crystal & space group & system & functional & remark & result \\
\hline
CaLaS2 & - & (110) film, about 12 Å thick ({100} on the underlying cubic axes), with Mg for the outermost Ca & WC & - & N(E) within ~0.2 eV of E$_F$ 0.387 states/eV per atom \\
Pd$_2$Au$_3$Sn$_2$ intermetallic & C2/m & (0 1 0) slab, 7.0 Å film & HSE12s & doubtful & N(E) within ~0.2 eV of E$_F$ 0.319 states/eV per atom \\
Ti$_6$Ta$_2$Mo intermetallic & P$\bar{3}$ & (11$\bar{2}$0) slab, 3.9 Å film & r²SCAN+SOC & - & N(E) within ~0.2 eV of E$_F$ 1.221 states/eV per atom \\
Mo6Ni7 & R-3m & (10-11) surface, 8.0 Å film & r²SCAN+rVV10 & - & N(E) within ~0.2 eV of E$_F$ 1.204 states/eV per atom \\
SrPdNiGa$_5$ intermetallic & Imm2 & (0 1 0) slab, 14.2 Å film & HSE06 hybrid DFT & - & N(E) within ~0.2 eV of E$_F$ 0.332 states/eV per atom \\
titanium tungsten nitride TiW$_3$N$_4$ & Imm2 & - & HSE06 hybrid DFT & - & N(E) within ~0.2 eV of E$_F$ 0.324 states/eV per atom \\
Rh2Au3Zn4 & P-3m1 & (11-20) surface, 8.6 Å film & DFT (PBEsol) & - & N(E) within ~0.2 eV of E$_F$ 0.351 states/eV per atom \\
scandium nickel silicide Sc$_2$Ni$_6$Si & - & (100) film, about 8 Å thick (on the ordered crystal's own axes) & GAM & - & N(E) within ~0.2 eV of E$_F$ 0.703 states/eV per atom \\
tungsten ruthenium nickel silicide W$_2$RuNi$_2$Si$_4$ & P3m1 & (11$\bar{2}$0) slab, 3.9 Å film & DFT (PBEsol) & doubtful: the average over energy may be far from the value at the Fermi level itself, and can even change the other way & N(E) within ~0.2 eV of E$_F$ 0.784 states/eV per atom \\
PdAg$_3$ intermetallic & P6$_3$/mmc & (10$\bar{1}$0) slab, 9.8 Å film & r²SCAN-L & doubtful & N(E) within ~0.2 eV of E$_F$ 0.338 states/eV per atom \\
WMo$_2$Cr intermetallic & P4mm & - & HLE17 & - & N(E) within ~0.2 eV of E$_F$ 0.614 states/eV per atom; Fermi-surface average of v$_F$ 3.761 10⁵ m/s \\
CrMnAl$_2$ intermetallic & P4mm & (1 1 0) slab, 4.1 Å film & optB86b-vdW & - & N(E) within ~0.2 eV of E$_F$ 1.100 states/eV per atom; spin polarization near E$_F$ 15.12 %; max. atomic spin moment m$_s$ 0.282 μB \\
InPd4Sb3 & - & (010) film, about 11 Å thick (on the ordered crystal's own axes) & mBEEF & doubtful: the cells may differ in a second way, such as a distortion that only some of them made, so their differences needn't come from the stated change & N(E) within ~0.2 eV of E$_F$ 0.651 states/eV per atom \\
ScFeSi & P4/nmm & (100) surface, 7.8 Å film & HSE06 hybrid DFT & - & N(E) within ~0.2 eV of E$_F$ 0.319 states/eV per atom; spin polarization near E$_F$ 3.87 %; max. atomic spin moment m$_s$ 2.359 μB \\
scandium zirconium silicide ScZrSi & P4/nmm & - & SOGGA & - & N(E) within ~0.2 eV of E$_F$ 0.791 states/eV per atom \\
V$_2$RhPd$_2$ intermetallic & I4/mmm & - & vdW-DF-cx & - & N(E) within ~0.2 eV of E$_F$ 0.749 states/eV per atom \\
La3Ru2Cu4 & C2/m & - & vdW-DF3-opt2 & - & N(E) within ~0.2 eV of E$_F$ 0.654 states/eV per atom \\
palladium silver sulfide Pd$_3$Ag$_2$S & P4$_1$32 & (0 0 1) slab, 7.2 Å film & TASK & - & N(E) within ~0.2 eV of E$_F$ 0.466 states/eV per atom \\
Pd3CuGa2 & P4/mmm & (110) surface, 6.6 Å film & HSE06 hybrid DFT & doubtful & N(E) within ~0.2 eV of E$_F$ 0.161 states/eV per atom \\
ThPt$_2$ intermetallic & I4/mmm & - & r2SCAN meta-GGA & - & N(E) within ~0.2 eV of E$_F$ 0.298 states/eV per atom \\
YHfIr$_2$ intermetallic & P4/mmm & - & r2SCAN meta-GGA & - & N(E) within ~0.2 eV of E$_F$ 0.557 states/eV per atom; Fermi-surface average of v$_F$ 4.012 10⁵ m/s \\
Mg$_2$Ag$_2$In intermetallic & - & (100) film, about 8 Å thick (on the ordered crystal's own axes) & LDA (VWN) & - & N(E) within ~0.2 eV of E$_F$ 0.395 states/eV per atom \\
cerium gallate & Pnma, no. 62 & (001) slab, 5.4 Å film & PBEsol+SOC & - & N(E) within ~0.2 eV of E$_F$ 1.569 states/eV per atom; max. atomic spin moment m$_s$ 0.835 μB; maximum absolute local orbital moment 0.989 μB \\
FeIr$_2$ intermetallic & P$\bar{3}$m1 & (11$\bar{2}$0) slab, 6.7 Å film & DFT (PBEsol) & - & N(E) within ~0.2 eV of E$_F$ 1.335 states/eV per atom; spin polarization near E$_F$ 5.34 %; max. atomic spin moment m$_s$ 2.831 μB \\
Zr$_3$Rh$_2$NiGa$_3$ intermetallic & P$\bar{6}$2m & (10$\bar{1}$0) slab, 12.3 Å film & DFT (PBEsol) & - & N(E) within ~0.2 eV of E$_F$ 0.683 states/eV per atom \\
barium gold germanide Ba$_3$Au$_2$Ge$_4$ & - & (001) film, about 9 Å thick (on the ordered crystal's own axes), with Sr for the outermost Ba & HSE06 hybrid DFT & - & N(E) within ~0.2 eV of E$_F$ 0.564 states/eV per atom \\
TaNb2Mo3 & Pmma & (001) surface, 9.6 Å film & DFT (PBEsol) & - & N(E) within ~0.2 eV of E$_F$ 1.244 states/eV per atom \\
Ni$_5$Cu intermetallic & P4/mmm & - & r2SCAN meta-GGA & - & N(E) within ~0.2 eV of E$_F$ 1.136 states/eV per atom; spin polarization near E$_F$ -72.57 %; max. atomic spin moment m$_s$ 0.783 μB \\
europium iron oxide EuFeO$_3$ & Pnma & (1 0 0) slab, 10.7 Å film & DFT (PBEsol) & not the ground state & N(E) within ~0.2 eV of E$_F$ 1.610 states/eV per atom; spin polarization near E$_F$ 68.87 %; max. atomic spin moment m$_s$ 6.346 μB \\
ZrAuZn2 & F-43m & - & DFT (PBEsol) & - & N(E) within ~0.2 eV of E$_F$ 0.360 states/eV per atom; Fermi-surface average of v$_F$ 6.297 10⁵ m/s; Hill shear modulus 26.25 GPa; E$_{Hill}$ 73.86 GPa; C11 147.2 GPa; C12 125.3 GPa \\
Zr4IrGa & I422 & (100) surface, 13.2 Å film & r²SCAN-L & - & N(E) within ~0.2 eV of E$_F$ 1.059 states/eV per atom \\
Ti2Ni & I4/mmm & (101) surface, 14.2 Å film & HSE06 hybrid DFT & - & N(E) within ~0.2 eV of E$_F$ 0.642 states/eV per atom \\